We ran r2SCAN+rVV10 on Zr3O5(O2) in #14 and found that its cell volume per atom is 10.8 A^3/atom.
When La3Si3Sb in #12 is calculated with r2SCAN, the formation energy is -0.95 eV per atom.
We ran r2SCAN on BaAc3Mn4O12 in #139 and found that its formation energy is -2.95 eV per atom.
When Sr4CuO5 in #59 is calculated with r2SCAN, the formation energy is -2.57 eV per atom.
We ran r2SCAN on Ti8N9 in #164 (non-spin-polarized) and found that its volumetric mass density is 4.89 g/cm3, its cohesive energy (E_coh) is 6.50 eV per atom and its density of states at the Fermi level is 0.289 per eV per atom.
When FeO3 in #12 is calculated with r2SCAN+U, the magnetic moment per atom is 0.00 μB/atom.
When LaHfFe2 in #10 is calculated with r2SCAN, the volumetric mass density is 8.74 g/cm3, the decomposition energy (negative if stable) is 210 meV atom⁻¹, the cohesive energy (E_coh) is 4.89 eV per atom and the density of states at the Fermi level is 0.60 per eV per atom.
When CsVF3 in #194 is calculated with r2SCAN+U, the cell volume per atom is 18.4 A^3/atom.